DFT results

Crystal  Case  Functional  Remark  Result
amorphous In-Ga-Zn oxide (In:Ga:Zn = 3:1:2)  O atom (of a hydroxyl; neighbours In at 2.15 Å (which has 6 O), In at 2.17 Å (6 O), Zn at 2.25 Å (5 O); H at 0.970 Å; 0.97 Å from the defect) at interstitial H (charge -1; as a hydroxyl; nearest metals In at 2.6 Å, In at 2.6 Å, Ga at 2.7 Å, Zn at 2.8 Å and In at 3.1 Å)  HSE06 on r2SCAN geometries  such values missed their lab check; a learned potential made the glass; it may ionize in a larger cell; metals trap two of the electrons, and in HSE06 such forms are almost never as stable as charge +1  ¹⁷O NMR quadrupolar coupling parameter C_Q -5.34 MHz; asymmetry η$_{Q}$ of the quadrupole coupling tensor 0.80
wurtzite Al$_{0.75}$Sc$_{0.25}$N containing 25 at.% gallium relative to total cations  no applied stress, one SQS realization with cell contents Al$_{24}$Sc$_{12}$Ga$_{12}$N$_{48}$  r2SCAN+rVV10  -  mean atomic charge of Al from Bader analysis 2.49 e; mean atomic charge of Ga from Bader analysis 1.65 e; mean atomic charge of Sc from Bader analysis 1.89 e; mean atomic charge of N from Bader analysis -2.13 e
gas-phase reaction GaEt3 → GaEt2 + Et  -  PBE0-D3(BJ)  -  R(Ga-C_LG) in the reactant, LG = leaving group 1.974 angstrom; cumulative Wiberg-Mayer bond order of the leaving ligand to the remaining fragment 0.86; relaxed force constant of the breaking bond 217 N/m; Bader charge of the leaving ligand in the reactant -0.43 e; non-ZPE-corrected dissociation energy to fragments in their unrelaxed geometries 332 kJ/mol
amorphous AlOF  reaction Al(hfac)* + F* + Hhfac(g) → Al(hfac)2* + HF(g) at a top Al atom (originally bonded to 4 F and 2 O), in a rebuilt form of the surface, 1.39 nm² cell  HSE06-D3(BJ)//r2SCAN+rVV10  not checked against measurements; a state may be metastable; one site of one small amorphous model  reaction energy of the ligand's uptake 0.66 eV
removal of one oxygen atom from an isolated POF$_{2}$ molecule to leave PF$_{2}$  -  ωB97M-V//ωB97X-D3(BJ)  not checked against measurements  BDE at 0 K 5.04 eV
solid Gd(C8H17N2)3 (C8H17N2 has SMILES CC[N-]C(C)=NC(C)(C)C)  molecular crystal in the P21/c structure, primitive cell of 4 formula units  rev-vdW-DF2  this method missed its lab check on differences between like compounds; this functional's sublimation energies depend on the pseudopotentials  ΔE$_{sub}$ (static, no vibrations) 155.2 kJ/mol; estimated sublimation enthalpy ΔH$_{sub}$ at 298 K (static ΔE$_{sub}$ − 2RT) 150.2 kJ/mol; crystal dissociation energy into unrelaxed monomers 163.2 kJ/mol; intramolecular energy change on going from the crystal conformation to the relaxed gas-phase conformation -8.0 kJ/mol
hexagonal boron nitride  V$_{\mathrm{B}}$–H$_{\mathrm{i}}$ complex, at the measured lattice, charge -2, C1 symmetry, local vibrational mode: the only one, mainly a stretch of N-H  DFT-r2SCAN  the structure may be metastable in r2SCAN; rough, as the stretch pulls hard on its neighbours  ν$_{harm}$ 2727 1/cm; harmonic frequency with the defect's H replaced by D 2014 1/cm; harmonic wavenumber after ¹⁴N → ¹⁵N isotope substitution at an N site 1.06 Å from the defect H atom 2720 1/cm
otherwise clean Si(001)-2×1, with its top layer of Ge  reaction CH(CH3)2* → H* + C3H6(g) (β-hydride elimination; the group's β H atom goes to a surface Ge atom that is two bonds from its site) at the two atoms of one dimer (Ge-CH(CH3)2 and Ge-H), simulation cell of area 2.36 nm²  HSE06-D3(BJ)//r2SCAN+rVV10  not checked against measurements; a spin crossing wasn't calculated; a state with two lone dangling bonds may have a lower, spin-polarized form  activation energy 1.92 eV; backward activation energy from the adsorbed product complex 0.76 eV; overall barrier height including desorption, max(E$_{j}$ − E$_{i}$) over all states i and later states j 2.04 eV
aqueous-phase scission of the silicon–oxygen bond in Si(OH)F$_{2}$-OSiH$_{3}$ (a molecular model for SiO$_{2}$) by H$_{3}$PO$_{4}$  3 added explicit waters, c(etchant) = 1 mol/L, along the associative path  DLPNO-CCSD(T)/CBS//B3LYP-D4 plus ωB97M-V/SMD solvation  this method missed its lab check  relative Gibbs energy of the pre-reactive complex (25 °C, separated reactants as zero) 15.6 kJ/mol; G(TS1) − G(separated reactants) for Si–O formation at 25 °C 44.6 kJ/mol; free energy of intermediate 1 (adduct) at 25 °C with respect to the separated reactants 40.6 kJ/mol; Gibbs free energy of the second intermediate (adduct) relative to the separated reactants at 25 °C 58.3 kJ/mol; ΔG‡ for Si-O bond cleavage via TS3 measured from the separated reactants at 25 °C 58.6 kJ/mol; Gibbs free energy of the product complex relative to the separated reactants at 25 °C 54.9 kJ/mol
amorphous SiO2 of low density  one triplet O2 molecule, at one cell's bottleneck, centred 3.15 Å from the nearest atom of the undisturbed glass, closest contact O to O 3.12 Å  r2SCAN+rVV10  not checked against measurements; the glass is a bond-switching model; the search can miss sites where the gas takes an electron or reacts; the top is approximate, as no saddle converged  activation energy for permeation, from the gas phase to the top of the easiest path through the glass -0.18 eV; E$_{a}$ for diffusion (highest transition state on the easiest route through the glass vs. the most stable site) 0.06 eV; change in the permeation barrier due to zero-point motion 0.01 eV
one N atom replacing one O atom in amorphous In-Ga-Zn oxide (In:Ga:Zn atomic ratio 1:4:1)  O site with d(O–Ga) = 1.91 Å, d(O–Zn) = 1.92 Å, d(O–In) = 2.44 Å in the defect-free cell  DFT-HSE06  a learned potential made the glass; not checked against measurements, and a related check on crystals missed; one site in one model  transition level (−1/+1) above E$_{v}$ 2.07 eV
model native oxide of Mo: a-MoO$_{3}$, 4.1 OH nm⁻²  reaction O-H* + MoO2Cl2 → O-MoO2Cl* + HCl at a full inhibitor layer of 3-hexyne (bound by hexyne + H* → C6H11*; 2.7 per nm²), less one molecule per cell,, supercell area of 1.46 nm²  optB88-vdW//r2SCAN+rVV10  not checked against measurements; from a constrained structure, not a true saddle; one patch of a glass that a learned potential made; the products lie above the transition state  E$_{TS}$ − E(separated reactants) -0.05 eV; shift of the transition-state energy by the inhibitor, inhibited less uninhibited surface, each at its best site -0.05 eV
C49 zirconium disilicide  -  rev-vdW-DF2  not checked against measurements  free energy of formation at 200 °C from harmonic phonons -0.647 eV atom⁻¹; free energy of formation at 300 °C from harmonic phonons -0.644 eV atom⁻¹; free energy of formation at 400 °C from harmonic phonons -0.642 eV atom⁻¹
Al/F co-substituted rutile TiO$_{2}$ (1 Ti-site Al and 1 O-site F per 8 f.u.)  energetically preferred among sampled configurations, (110) thin film coherent with MoO$_{2}$, P1 structure, axes a ≤ b of the rutile parent cell  DFT (LDA)  the same calculation in r2SCAN+rVV10 missed its lab check; the cell is polar, so this may be a frozen ferroelectric's response; r2SCAN+rVV10 missed a lab check of how strain shifts anatase's soft mode; undoped rutile TiO2 comes out much too soft  polar soft-mode frequency ω$_{SM}$ along a 122 1/cm; soft phonon frequency for polarization along b 115 1/cm; wavenumber of the soft transverse optical phonon polarised along c 134 1/cm; a-axis soft-mode contribution normalized to the a-axis ionic dielectric constant 0.15; soft-mode fraction of the ionic dielectric tensor component ε$_{ion}$,bb 0.21; fraction of the c-axis ionic permittivity due to the soft mode 0.44
3C-SiC (F-43m) with N on 3.12% of the Si sites (1.5×10²¹ cm⁻³)  periodic array of neutral dopants, at the undoped r2SCAN lattice, site symmetry 3m, no spin-orbit coupling  TASK on r2SCAN geometries  not checked against measurements; the valence band edge is ill-defined  theoretical mean energy of the majority-spin N p level in the gap (above the valence band edge) 1.09 eV; theoretical bottom of the majority-spin N p level in the gap (above the valence band edge) 0.88 eV; theoretical top of the majority-spin N p level in the gap (above the valence band edge) 1.23 eV; filling fraction of the majority-spin N p impurity level within the gap 100 %; share on N of the majority-spin N p level in the gap 34 %
amorphous In-Ga-Zn oxide (In:Ga:Zn = 1:1:2)  random atom, defect-free  HSE06 ΔSCF on r2SCAN geometries  not checked against measurements; a learned potential made the glass  ΔE$_{B}$(In 3d) relative to the In average in the defect-free film (mean of 12 sites) -0.11 eV; In 3d binding energy minus its mean over In atoms in the defect-free film, lowest of 12 sites -0.62 eV; ΔBE(In 3d) relative to the In mean in the defect-free film (max of 12 sites) 0.17 eV; intersite spread in the chemical shift of the In 3d photoelectron binding energy (1σ, 12 sites) 0.23 eV; average In 3d chemical shift for indium bonded to 5 O (4 sites, relative to the mean indium binding energy in the defect-free film) 0.01 eV; average In 3d chemical shift for indium bonded to 6 O (8 sites, relative to the mean indium binding energy in the defect-free film) -0.17 eV